With r2SCAN+rVV10, we obtain for one Xe atom in Si44N62H26 supercell representing amorphous SiN:H with 20 at% H (bottleneck geometry for a single cell: centre to nearest atom of the empty glass 0.79 Å, ring composition 6 Si, 5 N and 1 H, shortest guest–glass separation Xe···H 2.36 Å) (remark: not checked against measurements; the glass is a bond-switching model; bonds of the glass change) a percolation barrier for permeation through the glass, measured from the free gas of 6.82 eV, a diffusion barrier (highest point on the lowest-barrier path through the glass, relative to the lowest-energy site) of 7.31 eV and a change in the permeation barrier due to zero-point motion of 0.02 eV. Calculations on one Ar atom in reduced-density amorphous SiO2 (at the bottleneck of one simulation cell, within a ring of 8 Si and 8 O, centered 2.36 Å from the nearest atom of the unperturbed glass, shortest contact Ar···O 2.73 Å) with PBE0-D3(BJ) on r2SCAN+rVV10 geometries (remark: not checked against measurements; the glass is a bond-switching model) yield a percolation barrier for permeation through the glass, measured from the free gas of 0.74 eV and a diffusion barrier (highest point on the lowest-barrier path through the glass, relative to the lowest-energy site) of 0.95 eV. With PBE0-D3(BJ) on r2SCAN+rVV10 geometries, we obtain for one NH3 molecule in Si27C18O45H54 supercell representing low-k OSG (SiCOH) with 2 terminal methyls per 3 Si (at the bottleneck of one simulation cell, centered 1.89 Å from the nearest atom of the unperturbed glass, shortest guest–host contact H···H 1.87 Å) (remark: not checked against measurements; the glass is a bond-switching model; a lower path may be missing) a percolation barrier for permeation through the glass, measured from the free gas of 0.42 eV and a diffusion barrier (highest point on the lowest-barrier path through the glass, relative to the lowest-energy site) of 0.73 eV. With r2SCAN+rVV10, we obtain for one Ar atom in hydrogenated amorphous SiC with 42 atomic percent hydrogen (simulated as Si40C44H60) (diffusion bottleneck in a single cell, its center 1.51 Å from the closest atom of the guest-free glass, closest contact d(Ar–H) = 2.16 Å) (remark: not checked against measurements; the glass is a bond-switching model) a percolation barrier for permeation through the glass, measured from the free gas of 1.20 eV, a diffusion barrier (highest point on the lowest-barrier path through the glass, relative to the lowest-energy site) of 1.33 eV and a change in the permeation barrier due to zero-point motion of 0.02 eV. With rev-vdW-DF2 on r2SCAN+rVV10 geometries, we obtain for one NH3 molecule in organosilicate glass (SiCOH) with CH3/Si = 1 (Si22C22O33H66 model) (at the bottleneck of one simulation cell, centered 1.5 Å from the nearest atom of the unperturbed glass, shortest guest–host contact H···H 2.00 Å) (remark: not checked against measurements; the glass is a bond-switching model; one of the path's saddles is unconfirmed, so the barrier may be too low) a percolation barrier for permeation through the glass, measured from the free gas of 0.38 eV and a diffusion barrier (highest point on the lowest-barrier path through the glass, relative to the lowest-energy site) of 0.73 eV. Calculations on one NH3 molecule in a-Si4O5N2 (at one cell's bottleneck, in a ring of 7 Si, 2 N and 5 O atoms, centred 1.79 Å from the nearest atom of the undisturbed glass, closest contact N to Si 1.80 Å) with PBE0-D3(BJ) on r2SCAN+rVV10 geometries (remark: not checked against measurements; a learned potential made the glass; bonds of the glass change) yield a percolation barrier for permeation through the glass, measured from the free gas of 1.00 eV and a diffusion barrier (highest point on the lowest-barrier path through the glass, relative to the lowest-energy site) of 2.03 eV. With r2SCAN+rVV10, we obtain for one He atom in organosilicate glass (SiCOH) with 25% of its bridges as Si-CH2-Si (Si32C16O48H32 model) (remark: not checked against measurements; the glass is a bond-switching model) a median of ETS − E_gas for permeation over 5 cells (TS: highest point of the easiest path through the glass, gas: free-gas reference state) of 0.19 eV, a permeation barrier height ΔE‡ + ΔZPE (highest point of the easiest path through the glass minus the free gas, median of 5 cells) of 0.23 eV, a median Ea for diffusion (highest transition state on the easiest route through the glass vs. the most stable site, n = 5 cells) of 0.23 eV and a migration energy Em including zero-point energy (highest point of the easiest path across the glass, relative to the most stable site, 5-cell median) of 0.24 eV. With PBE0-D3(BJ) on r2SCAN+rVV10 geometries, we obtain for one HF molecule in organosilicate glass (SiCOH) with one methyl group to three Si (modelled as Si30C10O55H30) (remark: not checked against measurements; the glass is a bond-switching model; in some cells a lower path may be missing, or the gas only turns or shifts at the saddle) a median of ETS − E_gas for permeation over 5 cells (TS: highest point of the easiest path through the glass, gas: free-gas reference state) of -0.12 eV and a median Ea for diffusion (highest transition state on the easiest route through the glass vs. the most stable site, n = 5 cells) of 0.39 eV. Calculations on one Ne atom in amorphous SiOCN with 11% H (modelled as Si40O40N18C10H14) (at one cell's bottleneck, in a ring of 11 Si, 2 C, 2 N and 7 O atoms, centred 2.25 Å from the nearest atom of the undisturbed glass, closest contact Ne to H 2.30 Å) with r2SCAN on r2SCAN+rVV10 geometries (remark: not checked against measurements; the glass is a bond-switching model; the top is approximate, as no saddle converged) yield a percolation barrier for permeation through the glass, measured from the free gas of 0.05 eV and a diffusion barrier (highest point on the lowest-barrier path through the glass, relative to the lowest-energy site) of 0.10 eV.